r²SCAN run on SrNiPt2Al2 (space group Cmmm) finished: magnetic moment per atom = 0.0 μ_B/atom
r²SCAN run on Y3Rh2B14 (space group P2/m) finished: magnetic moment per atom = 0.0 μ_B/atom
r²SCAN run on Ho2MgZrAs4 (space group P4/mmm) (remark: 4f moments left out) finished: magnetic moment per atom = 0.0 μ_B/atom
r²SCAN run on Rh4H3 (space group Fd-3m) finished: magnetic moment per atom = 0.5 μ_B/atom
r²SCAN run on Ba2Mg2WSb2O12 (space group C2/m) finished: magnetic moment per atom = 0.0 μ_B/atom
r²SCAN+rVV10 run on CaPbS2 (space group R-3m) finished: magnetic moment per atom = 0.0 μ_B/atom
r²SCAN run on AlGeF7 (space group Imma) finished: magnetic moment per atom = 0.0 μ_B/atom
r²SCAN run on LiMn2P2 (space group P-4m2) finished: magnetic moment per atom = 0.0 μ_B/atom
r²SCAN run on Cu3VSe4 (space group P-43m) finished: magnetic moment per atom = 0.0 μ_B/atom
r²SCAN+rVV10 run on Cs2AgSbTe4 (space group I-42m) finished: magnetic moment per atom = 0.0 μ_B/atom
r²SCAN run on SrGe2O (space group P6_3mc) finished: magnetic moment per atom = 0.0 μ_B/atom
r²SCAN run on LiDyPb2 (space group P4/mmm) (remark: 4f moments left out) finished: magnetic moment per atom = 0.0 μ_B/atom